First-principles data

r²SCAN+D3(BJ) gives VSn3Se8 [P-3m1] ((0001) biaxial strain, ε = -2.25%) a magnetic moment per atom of 0.09 Bohr magnetons per atom.
PBEsol+SOC predicts that Cr4FeAl5 [P4/mmm] has a magnetic moment per atom of 1.12 Bohr magnetons per atom.
HSE gives TaCrPt6 [P-6m2] a magnetic moment per atom of 0.41 Bohr magnetons per atom.
HISS gives Ru4CoAu4 [I4/mmm] ((100) biaxial strain, ε = -3.6%) (remark: doubtful: this method may have relaxed the cell to another structure than the given one) a magnetic moment per atom of 1.23 Bohr magnetons per atom.
DFT-LDA gives CrVHfN3 [P3m1] a magnetic moment per atom of 0.35 Bohr magnetons per atom.
GGA-PBEsol gives FeAg2CuO4 [P2/m] (applied [010]–[001] shear of +2.25%) a magnetic moment per atom of 0.14 Bohr magnetons per atom.
HSE predicts that CrPt2In [P4/mmm] ((001) biaxial strain, ε = -1.2%) (remark: doubtful: the cells may be in different spin or electronic states, so their differences needn't come from the stated change) has a magnetic moment per atom of 0.00 Bohr magnetons per atom.
MS0 gives K2NiF4 [I4/mmm] (remark: not the ground state; doubtful: the run may have ended in a false, metastable or unconverged electronic or spin state) a magnetic moment per atom of 0.10 Bohr magnetons per atom.
GGA-PBEsol predicts that BiMnO3 [R3] (remark: not the ground state) has a magnetic moment per atom of 0.20 Bohr magnetons per atom. Measurements on BiMnO3 (perovskite) find a saturation moment per atom of 0.72 μB.
v2-sregTM predicts that MnPd2Sn [Fm-3m] has a magnetic moment per atom of 1.04 Bohr magnetons per atom. As measured, it has a saturation moment per atom of 1.05 μB.
LDA (VWN) predicts that TiVSn2S8 [P-3m1] has a magnetic moment per atom of 0.08 Bohr magnetons per atom.
B1WC gives C32H22CuN8O4S4 [P1] a magnetic moment per atom of 0.01 Bohr magnetons per atom.